Simulation summary

Formula  System  Functional  Remark  ⁹¹Zr nuclear quadrupole coupling constant (NQCC) [MHz]  N↑ − N↓ in the atom's Voronoi cell [electrons]
baddeleyite (ZrO2)  In_Zr center, charge 0, spin 1/2, about C1 symmetry, nucleus: Zr with 7 O at 2.06 to 2.28 Å, 2.13 Å from the atom with the most spin  DD-PBE0 on HSE06 geometries  a lower, rearranged state exists  -20.5  -0.008